When Ag2NaKSe2 (P-3m1, no. 164) is calculated with DFT (PBEsol), the bulk modulus K is 34 GPa.

We ran PET-OMat-S+D3(BJ) (machine-learned potential) on Zn5S2SeTe2 (I-4m2, no. 119) and found that its atomic volume is 23.4 Å^3/atom.

When GeTaSi2C3Sn (Cm, no. 8) is calculated with r2SCAN meta-GGA, the calculated E_gap is 0.00 eV.

When Sn3Ge2Si (Imm2, no. 44) is calculated with HSE06 hybrid DFT, the CBM effective mass is 0.02 mₑ.